Computed values

1. Sb$_{4}$Se$_{3}$ (space group R-3m, No. 166): HSE06 computed bandgap 0.00 eV
2. BeGeSb$_{2}$ (space group I-42d, No. 122): r2SCAN computed bandgap 0.22 eV
3. YAlN2 (space group Pmc21): HSE06 computed bandgap 2.69 eV
4. SiTe (space group Cmc21): HSE06 computed bandgap 0.97 eV [lab value: SiTe (amorphous): optical gap = 1.24 eV (mobility edge to mobility edge transition, pump-probe reflectivity)]
5. Pb$_{8}$Ge$_{7}$VF$_{48}$ (space group P-1, No. 2): r2SCAN computed bandgap 1.03 eV
6. La$_{2}$HfSe$_{5}$ (space group Pnma, No. 62): r2SCANh computed bandgap 1.58 eV
7. Y16NiRu15O48 (space group P-1): HSE06 computed bandgap 0.34 eV
8. CuBSeS (space group I2$_{1}$2$_{1}$2$_{1}$, No. 24): HSE06 computed bandgap 2.56 eV